First-principles data

According to LDA, tetragonal AlMnLa₂O₆ [P4/mmm] has a net magnetization of 0.26 μB/atom.
At the PBE level, rhombohedral Zn₇Se₂Te₅ [R3m] shows a volumetric mass density of 5.345 g/cm^3, a mean nearest-neighbour distance of 2.592 Å, a cell parameter a of 4.289 Å, a length of lattice vector c of 73.35 Å and an avg. NN distance at the Zn site (4 neighbors) of 2.625 Å.